Simulation summary

crystal, space group, system, functional, remark, result
adlayer of Cp on Si-terminated tetragonal MoSi2(112), -, 1.24 nm² cell, rev-vdW-DF2, "the surface itself rearranges; a forced packing, past saturation", work function of the adsorbate-covered surface at 5.6 per nm² 4.31 eV; average QTAIM (Bader) charge per adsorbate at 5.6 nm⁻² -0.72 e
BH/Mo(111), -, 1.2 nm² cell, rev-vdW-DF2, lies above a mixture of thinner and denser layers in rev-vdW-DF2, work function of the adsorbate-covered surface at 2.5 per nm² 4.44 eV; average QTAIM (Bader) charge per adsorbate at 2.5 nm⁻² -0.70 e
PtSi (platinum silicide), Pnma, "free-standing wire, 0.44 nm across and running along [001],, 6 atoms per repeat, as Pt3Si3", r²SCAN, this method missed its lab check on elements' work functions; partly reconstructed from the ideal cut; counted from a Fermi level inside its gap, Φ 4.52 eV
"initially bare Al(110), after adsorbing 17.8 O per nm²", -, 0.90 nm² cell, r2SCAN+rVV10, "a rebuilt layer, which a real surface needn't reach; this method missed its lab check on level shifts", WF 4.21 eV; change in work function from the unmodified surface 0.03 eV
coherent epitaxial Ni film on Mo(110), -, 1 monolayer, r2SCAN+rVV10, -, electron work function 4.37 eV; minimum first-layer–substrate Mo distance 2.42 angstrom; mean Bader charge per first-layer atom -0.27 e; unsigned Hirshfeld spin moment per atom in the outermost layer 0.00 μ_B; first moment of the top layer's d-projected DOS relative to EF -1.45 eV
single Nb atom on free-standing graphene with a six-atom vacancy (one ring removed) whose 6 edge atoms are substituted by O, -, "where it lands, in a periodic sheet of 66 atoms", r2SCAN+rVV10, -, work function Φ from the vacuum level on the atom's side 3.26 eV
adlayer of Me-amd on Ru/Si-terminated CsCl-type RuSi(110), -, "1.7 nm² cell, Me-amd: N,N'-dimethylacetamidinate", rev-vdW-DF2, -, work function of the adsorbate-covered surface at 2.4 per nm² 3.00 eV; average QTAIM (Bader) charge per adsorbate at 2.4 nm⁻² -0.51 e; work function of the adsorbate-covered surface at 2.9 per nm² 2.73 eV; average QTAIM (Bader) charge per adsorbate at 2.9 nm⁻² -0.56 e; work function of the adsorbate-covered surface at 3.5 per nm² 2.35 eV; average QTAIM (Bader) charge per adsorbate at 3.5 nm⁻² -0.73 e
one Li atom on free-standing graphene with a four-atom vacancy (one C plus its three nearest neighbours removed) whose 6 rim atoms each carry one H, -, "where it lands, in a periodic sheet of 74 atoms", r2SCAN+rVV10, -, work function Φ from the vacuum level on the atom's side 3.81 eV
"H-adatom-covered C49-TiSi2(021) (Si-terminated, axes a < c < b)", -, 1.36 nm² cell, rev-vdW-DF2, lies above a mixture of thinner and denser layers in rev-vdW-DF2, work function of the adsorbate-covered surface at 7.4 per nm² 4.55 eV; average QTAIM (Bader) charge per adsorbate at 7.4 nm⁻² -0.61 e
RuAl, Pm-3m, "free-standing 1.05 nm thick (110) film, 5 atomic layers, with 7.9 H atoms/nm² adsorbed in an ordered layer on the top face", RPBE on rescaled r2SCAN geometries, this method missed its lab check on elements' work functions, work function Φ averaged over both faces 4.71 eV
RhAl (rhodium aluminide), Pm-3m, "freestanding 1.94 nm thick membrane with (100) surface orientation, made, 13 atomic layers, both faces Al-terminated", PBEsol on rescaled r2SCAN geometries, this method missed its lab check on elements' work functions, Φ 4.09 eV
Ru (ruthenium), P63/mmc, "freestanding 1.71 nm thick membrane with (0001) surface orientation, made, 8 atomic layers, with 7.9 F atoms/nm² adsorbed in an ordered layer on the top face", RPBE on rescaled r2SCAN geometries, this method missed its lab check on elements' work functions, work function Φ averaged over both faces 5.50 eV
an adlayer of NO on Si-terminated IrSi(011) (axes b < a < c), -, 1.57 nm² cell, rev-vdW-DF2, -, work function of the adsorbate-covered surface at 0.6 per nm² 5.24 eV; average QTAIM (Bader) charge per adsorbate at 0.6 nm⁻² -1.66 e; work function of the adsorbate-covered surface at 2.5 per nm² 5.77 eV; average QTAIM (Bader) charge per adsorbate at 2.5 nm⁻² -1.33 e; work function of the adsorbate-covered surface at 3.8 per nm² 6.00 eV; average QTAIM (Bader) charge per adsorbate at 3.8 nm⁻² -1.22 e
adsorbed CN on the Co/Si-terminated (100) surface of CoSi, -, 1.17 nm² cell, rev-vdW-DF2, -, work function of the adsorbate-covered surface at 0.9 per nm² 5.15 eV; average QTAIM (Bader) charge per adsorbate at 0.9 nm⁻² -0.96 e; work function of the adsorbate-covered surface at 5.1 per nm² 6.33 eV; average QTAIM (Bader) charge per adsorbate at 5.1 nm⁻² -0.93 e; work function of the adsorbate-covered surface at 6.8 per nm² 6.33 eV; average QTAIM (Bader) charge per adsorbate at 6.8 nm⁻² -0.94 e
CoAl (cobalt aluminide), Pm-3m, "freestanding 0.71 nm thick membrane with (100) surface orientation, made, 5 atomic layers, both faces Al-terminated", r2SCAN on rescaled PBEsol geometries, this method missed its lab check on elements' work functions, Φ 3.57 eV
Rh, Fm-3m, "free-standing 0.98 nm diameter [100] nanowire, 21 atoms per repeat", PBEsol on rescaled r2SCAN geometries, this method missed its lab check on elements' work functions, Φ 4.76 eV
MoP, P-6m2, "free-standing 0.44 nm diameter [10-10] nanowire, 6 atoms per repeat, as Mo3P3", RPBE on rescaled r2SCAN geometries, this method missed its lab check on elements' work functions; partly reconstructed from the ideal cut, Φ 4.43 eV
coherent epitaxial Re film on Cu(110), -, 3 monolayers, r2SCAN+rVV10, -, electron work function 4.94 eV; minimum first-layer–substrate Cu distance 2.64 angstrom; mean Bader charge per first-layer atom 0.04 e; unsigned Hirshfeld spin moment per atom in the outermost layer 0.00 μ_B; first moment of the top layer's d-projected DOS relative to EF -0.95 eV
SiCl adlayer on the Si-terminated NiSi2(111) surface, -, 1.15 nm² cell, rev-vdW-DF2, -, work function of the adsorbate-covered surface at 10.4 per nm² 5.71 eV; average QTAIM (Bader) charge per adsorbate at 10.4 nm⁻² 0.05 e
an adlayer of CN on Mo/N-terminated β-Mo2N(001), -, 1.08 nm² cell, rev-vdW-DF2, -, work function of the adsorbate-covered surface at 5.6 per nm² 5.71 eV; average QTAIM (Bader) charge per adsorbate at 5.6 nm⁻² -0.96 e; work function of the adsorbate-covered surface at 7.4 per nm² 6.51 eV; average QTAIM (Bader) charge per adsorbate at 7.4 nm⁻² -0.80 e; work function of the adsorbate-covered surface at 8.3 per nm² 7.73 eV; average QTAIM (Bader) charge per adsorbate at 8.3 nm⁻² -0.85 e
adsorbed SiF on the Ni/Si-terminated (111) surface of NiSi, -, 1.16 nm² cell, rev-vdW-DF2, -, work function of the adsorbate-covered surface at 8.6 per nm² 6.24 eV; average QTAIM (Bader) charge per adsorbate at 8.6 nm⁻² 0.09 e; work function of the adsorbate-covered surface at 10.4 per nm² 6.55 eV; average QTAIM (Bader) charge per adsorbate at 10.4 nm⁻² 0.10 e; work function of the adsorbate-covered surface at 13.0 per nm² 6.71 eV; average QTAIM (Bader) charge per adsorbate at 13.0 nm⁻² 0.08 e
atomic O adlayer on Si-terminated NbSi2(10-12), -, 1.53 nm² cell, rev-vdW-DF2, "the surface itself rearranges; may be far too high, as forms that rebuild the surface were set aside", work function of the adsorbate-covered surface at 18.2 per nm² 5.67 eV; average QTAIM (Bader) charge per adsorbate at 18.2 nm⁻² -1.53 e; work function of the adsorbate-covered surface at 20.9 per nm² 5.65 eV; average QTAIM (Bader) charge per adsorbate at 20.9 nm⁻² -1.52 e
"NO/δ-Ni2Si(100), Ni-terminated surface (lattice constants c > a > b)", -, 1.05 nm² cell, rev-vdW-DF2, the surface itself rearranges; at best metastable in rev-vdW-DF2, work function of the adsorbate-covered surface at 15.3 per nm² 5.62 eV; average QTAIM (Bader) charge per adsorbate at 15.3 nm⁻² -0.50 e
Cu(110) + 1.4 Br/nm² (adsorbed on the bare surface), -, 0.72 nm² cell, RPBE//r2SCAN+rVV10, r2SCAN+rVV10 missed its lab check on level shifts, WF 4.72 eV; change in work function from the unmodified surface 0.42 eV
adsorption layer of CH3O on the (10-11) facet of epsilon-phase TaN with nitrogen termination, -, 1.12 nm² cell, rev-vdW-DF2, "the surface itself rearranges; a forced packing, past saturation", work function of the adsorbate-covered surface at 11.6 per nm² 3.06 eV; average QTAIM (Bader) charge per adsorbate at 11.6 nm⁻² -0.60 e; work function of the adsorbate-covered surface at 12.5 per nm² 2.54 eV; average QTAIM (Bader) charge per adsorbate at 12.5 nm⁻² -0.63 e
W(110) with an adlayer of H atoms, -, 1.14 nm² cell, rev-vdW-DF2, -, work function of the adsorbate-covered surface at 0.9 per nm² 5.01 eV; average QTAIM (Bader) charge per adsorbate at 0.9 nm⁻² -0.46 e; work function of the adsorbate-covered surface at 2.6 per nm² 4.97 eV; average QTAIM (Bader) charge per adsorbate at 2.6 nm⁻² -0.46 e; work function of the adsorbate-covered surface at 5.3 per nm² 4.88 eV; average QTAIM (Bader) charge per adsorbate at 5.3 nm⁻² -0.46 e
TiAl (titanium aluminide), P4/mmm, "freestanding 0.7 nm thick membrane with (110) surface orientation, made, indices of the four-atom cell, 5 atomic layers, both faces Al-terminated", r²SCAN, "this method missed its lab check on elements' work functions; magnetic here, unlike the bulk, perhaps spuriously", Φ 4.11 eV
clean TiN(100) surface, -, 1.78 nm² cell, r2SCAN+rVV10, -, electron work function 2.78 eV
chlorine adatom layer on (010)-oriented ScSi with Sc/Si surface termination (axes chosen so that c < a < b), -, 1.16 nm² cell, rev-vdW-DF2, the surface itself rearranges; the program warned about an electronic state, work function of the adsorbate-covered surface at 8.6 per nm² 5.96 eV; average QTAIM (Bader) charge per adsorbate at 8.6 nm⁻² -0.64 e; work function of the adsorbate-covered surface at 10.3 per nm² 5.87 eV; average QTAIM (Bader) charge per adsorbate at 10.3 nm⁻² -0.62 e
an adlayer of N(CH3)2 on Si-terminated CoSi2(111), -, 1.12 nm² cell, rev-vdW-DF2, "the surface itself rearranges; at best metastable in rev-vdW-DF2; a forced packing, past saturation", work function of the adsorbate-covered surface at 7.2 per nm² 3.16 eV; average QTAIM (Bader) charge per adsorbate at 7.2 nm⁻² -0.72 e
single Cr atom on suspended single-layer 1H-NbS2 with one V_S in the top face, -, "where it lands from above, in a periodic sheet of 47 atoms", rev-vdW-DF2, -, work function Φ from the vacuum level on the atom's side 5.65 eV
coherent epitaxial Fe film on Rh(110), -, 2 monolayers, r2SCAN+rVV10, the slab's magnetism may be an artefact, electron work function 3.90 eV; minimum first-layer–substrate Rh distance 2.65 angstrom; mean Bader charge per first-layer atom 0.28 e; unsigned Hirshfeld spin moment per atom in the outermost layer 3.29 μ_B; first moment of the top layer's d-projected DOS relative to EF -1.58 eV